Formula  Functional  φ [eV]  E_order [meV]  Film force per unit width [N/m]  Work of separation [J m-2]
Ag(100)|MgO|NiO at −1.5% strain  PBE+U  3.70  69.2  -2.88  0.311
Ag(100)|MgO|NiO|ZnO at −1.5% strain  PBE+U  3.51  79.2  -7.79  0.325